First-principles data

The (101) surface of MnIr2 [Cm] was studied in r²SCAN+rVV10, where its surface energy per unit area equals 2.79 J m⁻².
the lithium nickel fluoride Li2Ni3F8 [P4332, cubic] was studied in r²SCAN+U, where its volumetric mass density equals 3.89 g cm⁻³ and its energy relative to competing phases equals 38 meV atom⁻¹.
Within DFT (r2SCAN), the calcium bismuth fluoride Ca2BiF [P21/c, monoclinic] is found to have a net magnetic moment μ of 0.00 Bohr magnetons per atom.
mitrofanovite Pt3Te4 was studied in optB86b-vdW, where its formation energy from the elements equals -0.35 eV/atom.
BaPb(BO3)2 [R-3, rhombohedral] was studied in r²SCANh, where its computed bandgap equals 3.48 eV.
Within r²SCAN+rVV10, the (10-17) facet of neodymium nitride Nd2N [R-3m, rhombohedral] is found to have a surface energy per unit area of 1.06 J m⁻².
The (110) facet of Fe-Co compound FeCo [Fd-3m, cubic] was studied in DFT (r2SCAN), where its vacuum work function equals 4.85 eV.
the silver magnesium indium sulfide AgMg2InS4 [Cm, monoclinic] was studied in hybrid DFT (HSE06), where its BTE-calculated a-axis lattice thermal conductivity κ_L at T = 300 K at the HSE06 level equals 1.73 W m⁻¹ K⁻¹, its b-axis lattice thermal conductivity at 300 K (HSE06, phonon BTE) equals 3.28 W m⁻¹ K⁻¹, its HSE06 lattice thermal conductivity κ_lat in the c direction at 300 K from the phonon Boltzmann equation equals 2.26 W m⁻¹ K⁻¹, its phonon mean free path at 50% cumulative lattice thermal conductivity at 300 K (BTE, HSE06) equals 10.0 nm, its isotropic average of κ_l at 300 K in the absence of isotopic disorder (HSE06 Boltzmann transport calculation) equals 2.41 W m⁻¹ K⁻¹ and its four-phonon scattering fraction for heat-carrying phonons at 300 K (BTE, HSE06) equals 24.3 %.